{"compound": "Pb2TeSe6", "space_group": "C2/m", "method": "r2SCAN+rVV10", "energy of formation [eV/atom]": -0.16}
{"compound": "Rh3Cu2", "space_group": "R-3m", "method": "DFT (PBEsol)", "energy of formation [eV/atom]": 0.04}